{"compound": "4H-SiC", "space_group": "P63mc", "system": "Ga on Si's site next to Mg on Si's site, in its lowest form at each charge", "method": "DFT-HSE06", "remark": "not checked against measurements", "lowest principal value of the elastic dipole (positive if it expands the crystal) (charge 0) [eV]": 13.5, "middle principal value of the elastic dipole (positive if it expands the crystal) (charge 0) [eV]": 18.6, "highest principal value of the elastic dipole (positive if it expands the crystal) (charge 0) [eV]": 19.6}
{"compound": "alpha-GaN", "system": "(Fe_Ga–Li_Ga) defect complex, ground-state structure at each charge state q", "method": "DFT-r2SCAN", "remark": "not checked against measurements", "lowest principal value of the elastic dipole (positive if it expands the crystal) (charge -2, Fermi level at the valence band top) [eV]": 1.1, "middle principal value of the elastic dipole (positive if it expands the crystal) (charge -2, Fermi level at the valence band top) [eV]": 1.6, "highest principal value of the elastic dipole (positive if it expands the crystal) (charge -2, Fermi level at the valence band top) [eV]": 5.2}